With r2SCAN+rVV10, we obtain for Pt2 Sn1 Y1 (P6<sub>3</sub>/mmc, No. 194) a computed electronic band gap of 0.00 eV.

Calculations on Pt2 S5 Se1 Ti1 (Cm, No. 8) (uniaxial strain ∥ [100]: -0.75%) with r2SCAN+D3(BJ) yield an atomic volume of 19.3 Å³/atom.

Calculations on Co4CuIn (F-43m) with GGA-PBEsol yield a frequency of the lowest Γ-point optical mode (negative values denote imaginary frequencies) of 109.9 cm^-1.

With rVV10, we obtain for Cd1 Co1 Se2 (P-4m2, No. 115) (remark: not the ground state) a ΔH<sub>f</sub> of -0.01 eV/atom.

Calculations on C2H4N4 (Cc) with HSE06+D3(BJ) yield a computed electronic band gap of 6.52 eV.

With HSE06+D3, we obtain for As1 F5 N2 (Immm, No. 71) (remark: doubtful: two programs disagree under rev-vdW-DF2) a mean distance to the closest neighbouring atom of 1.572 Å, a unit-cell edge length b of 8.001 Å, a c of 8.551 Å and an average of the 6 shortest interatomic distances from the As site of 1.760 Å.

With SevenNet-0 (machine-learned potential), we obtain for Hg1 Mg1 Te2 (Pmn2<sub>1</sub>, No. 31) a total-energy difference E − E(ordered I-42d) of -7.921 meV/atom.

Calculations on Ca1 Ga6 Pt1 (P4/mmm, No. 123) (under biaxial strain of +1% in the (001) plane) with vdW-DF-C09 yield a computed electronic band gap of 0.00 eV.